Calculated properties

Q: What does PBEsol give for Mg2Ir2Al [Immm] (remark: without LO-TO splitting)?
A: The highest zone-center phonon frequency is 420 cm⁻¹.

Task: estimate the LDA result for rhombohedral SrPtAuZn [R3m].
Answer: density of states within about 0.2 eV of the Fermi level 0.312 states/eV per atom and mean Fermi velocity 6.797 10⁵ m/s